Calculated properties

1. Ga$_4$In$_4$Mg in I4/mmm: GAM (remark: doubtful: it includes the strain energy of another functional's geometry) heat of formation -0.04 eV atom⁻¹
2. ZnRh$_2$Ba(11$\bar{2}$0) surface in R3m, 10.9 Å film: r²SCAN surface energy γ 1.19 J/m2
3. Mg$_3$Ca$_4$ in R$\bar{3}$: HSEsol density of electronic states g(E) within roughly 0.4 eV on either side of the Fermi level 0.715 states/eV per atom
4. USiS in P4/nmm, Ta on the U site (Ta$_\text{U}$), 1 in 8: v2-sregTM density of electronic states g(E) within roughly 0.4 eV on either side of the Fermi level 1.042 states/eV per atom, spin polarisation near the Fermi level 57.80 %, total spin magnetic moment of the cell 13.43 Bohr magnetons, largest atomic spin magnetic moment 2.049 Bohr magnetons